Computed values

Calculations on the etch step (*O)3Si(OH) + H2O(g) + H2O(g) → (*O)2Si(OH)2 + *OH + H2O(g) (H2O breaking the Si-O back bond, with a second H2O as the proton's relay) on (101) α-cristobalite SiO2 bearing 4.9 NH2 groups per nm² (simulation cell of 1.63 nm²) with r2SCAN+rVV10 (remark: the surface is metastable, as it has a lower form) yield a highest occupied level of the slab (before the step, relative to vacuum) of -6.13 eV, a lowest unoccupied level of the slab (before the step, relative to vacuum) of -0.61 eV and a change in the cell's outward dipole (at the transition state, from the surface before the step) of 0.17 e Å.

With r2SCAN+rVV10, we obtain for the etch step (*N)2SiF2 + HF(g) + H2O(g) → (*N)SiF3 + *NH + H2O(g) (HF breaking the Si-N back bond, with H2O as the proton's relay; once the site has reacted with 1 HF; the site also has a dative bond to *NH) on a-Si3N4 with 4.3 NH2/nm² and 4.3 NH/nm² (at the Si that starts bonded to F at 1.64, F at 1.68, N at 1.86, N at 1.96 and N at 1.96 Å, whose 1.86 Å bond breaks, 1.16 nm² cell) (remark: one patch of a glass that a learned potential made; one site of one small amorphous model; the surface is metastable, as it has a lower form) a highest occupied level of the slab (before the step, relative to vacuum) of -5.22 eV and a lowest unoccupied level of the slab (before the step, relative to vacuum) of -1.50 eV.

Calculations on the reaction PH3(g) → PH2* + H* (dissociative adsorption; PH2 goes to the Ga atom and H to the N atom) at two bonded surface atoms (bare Ga and bare N) on clean GaN(11-20) (1.14 nm² cell) with r2SCAN+rVV10 (remark: its k-points omit Γ, so the gap may be too wide) yield a highest occupied level of the slab (before the step, relative to vacuum) of -6.22 eV and a lowest unoccupied level of the slab (before the step, relative to vacuum) of -3.12 eV.

With r2SCAN+rVV10, we obtain for the etch step (*Ge)GeBr3 + Br2(g) → *GeBr + GeBr4(g) (Br2 breaking the last Ge-Ge back bond) on Ge(111) with a monolayer of H (one on each outermost Ge atom) (simulation cell of 1.25 nm²) (remark: its k-points omit Γ, so the gap may be too wide) a highest occupied level of the slab (before the step, relative to vacuum) of -5.29 eV, a lowest unoccupied level of the slab (before the step, relative to vacuum) of -3.80 eV, a highest occupied level of the slab (after the step, with any gaseous product gone, relative to vacuum) of -4.98 eV and a lowest unoccupied level of the slab (after the step, with any gaseous product gone, relative to vacuum) of -3.49 eV.

With r2SCAN+rVV10, we obtain for the reaction O-H* + GeCl4 → O-GeCl3* + HCl (first ligand exchange) on hydroxylated monoclinic HfO2(-111), with 2.3 terminal OH and 2.3 bridging OH per nm² (1.31 nm² cell) a highest occupied level of the slab (before the step, relative to vacuum) of -7.02 eV and a lowest unoccupied level of the slab (before the step, relative to vacuum) of -2.18 eV.

Calculations on the reaction O-InMe2* + H2O → O-InMe(OH)* + CH4 (co-reactant's ligand exchange; following O-H* + InMe3 → O-InMe2* + CH4; the grafted In is bonded to one O and one OH of the surface) on α-Al2O3(0001) bearing 15.3 bridging OH per nm² (hydroxylated) (in-plane supercell area of 1.37 nm²) with r2SCAN+rVV10 yield a highest occupied level of the slab (before the step, relative to vacuum) of -5.49 eV, a lowest unoccupied level of the slab (before the step, relative to vacuum) of -0.92 eV and a change in the cell's outward dipole (at the transition state, from the surface before the step) of -0.12 e Å.

Calculations on the etch step *Al + *OH + HI(g) → *Al-I + H2O(g) (HI turning OH into H2O) on AlN(10-10) surface with one OH on every surface Al atom and one H on every surface N atom (simulation cell of 0.93 nm²) with r2SCAN+rVV10 (remark: the surface is metastable, as it has a lower form) yield a highest occupied level of the slab (before the step, relative to vacuum) of -6.95 eV, a lowest unoccupied level of the slab (before the step, relative to vacuum) of -1.85 eV, a highest occupied level of the slab (after the step, with any gaseous product gone, relative to vacuum) of -6.84 eV and a lowest unoccupied level of the slab (after the step, with any gaseous product gone, relative to vacuum) of -2.19 eV.

Calculations on a neutral Ca atom on Al's site in clean AlN(11-20) (1.07 nm² cell) with r2SCAN+rVV10 (remark: includes a rearrangement of the surface; its k-points omit Γ, so the gap may be too wide) yield a highest occupied level of the slab (with Ca in the top atomic layer, relative to vacuum) of -4.84 eV, a lowest unoccupied level of the slab (with Ca in the top atomic layer, relative to vacuum) of -4.07 eV, a highest occupied level of the slab (with Ca in the second atomic layer, relative to vacuum) of -5.85 eV and a lowest unoccupied level of the slab (with Ca in the second atomic layer, relative to vacuum) of -4.66 eV.

With r2SCAN+rVV10, we obtain for the etch step (*C)SiH3 + *Si-H → *C-*Si + SiH4(g), where the two that stay were already bonded before the step (SiH4 leaving, with a neighbour's H; once the site has reacted with 2 H2) on 4H-SiC(0001), with one H on each top Si atom (0.98 nm² cell) (remark: may include the relief of strain in an etched pit; on the hexagonally stacked one of this polytype's two terraces) a highest occupied level of the slab (after the step, with any gaseous product gone, relative to vacuum) of -5.55 eV, a lowest unoccupied level of the slab (after the step, with any gaseous product gone, relative to vacuum) of -3.48 eV and a change in the cell's outward dipole (after the step, with any gaseous product gone, from the surface before the step) of 0.02 e Å.

Calculations on the etch step (*Si)Ge(OH)3 + H2O(g) + H2O(g) → *SiH + Ge(OH)4(g) + H2O(g) (H2O breaking the last Ge-Si back bond, with a second H2O as the proton's relay; once the site has reacted with 2 H2O) on Si0.5Ge0.5(100)-(2×1), with one H on each dimer atom (at the Ge that starts bonded to O at 1.78, O at 1.79, O at 1.80 and Si at 2.40 Å, whose 2.40 Å bond breaks, 1.22 nm² cell) with r2SCAN+rVV10 (remark: its k-points omit Γ, so the gap may be too wide; one random arrangement of the alloy) yield a highest occupied level of the slab (before the step, relative to vacuum) of -5.02 eV and a lowest unoccupied level of the slab (before the step, relative to vacuum) of -3.20 eV.

With r2SCAN+rVV10, we obtain for the etch step *ZnF2 + *O + HF(g) + HF(g) → *ZnF2-F + *O-H + HF(g), where F is shared with Zn and Zn (HF splitting its H-F bond over ZnF2 and O, with a second HF as the proton's relay) on fluorinated wurtzite ZnO(0001) with 5.6 bridging F per nm² (simulation cell of 1.08 nm²) (remark: the polar slab has an unscreened field) a highest occupied level of the slab (before the step, relative to vacuum) of -6.81 eV and a lowest unoccupied level of the slab (before the step, relative to vacuum) of -5.22 eV.

Calculations on the reaction O-H* + AlEt3 → O-AlEt2* + C2H6 (first ligand exchange) on InGaZnO4 (amorphous, OH coverage 6.9 nm⁻²) (in-plane supercell area of 1.16 nm²) with r2SCAN+rVV10 (remark: one patch of a glass that a learned potential made) yield a highest occupied level of the slab (after the step, with any gaseous product gone, relative to vacuum) of -5.64 eV, a lowest unoccupied level of the slab (after the step, with any gaseous product gone, relative to vacuum) of -4.50 eV and a change in the cell's outward dipole (after the step, with any gaseous product gone, from the surface before the step) of -0.32 e Å.